Simulation summary

Q: What does RPBE on rescaled PBEsol geometries give for atomic hydrogen adsorbed on the (100) surface of copper (Cu) [Fm-3m] (unreconstructed vicinal (9 -1 1) surface, steps along [011], terrace width 11.4 Å, one H per 7.6 Å of step length, H at a step site, bound to 2 step-edge and 2 terrace Cu atoms) (remark: not checked against measurements)?
A: The E − E(most stable terrace site) is 0.07 eV.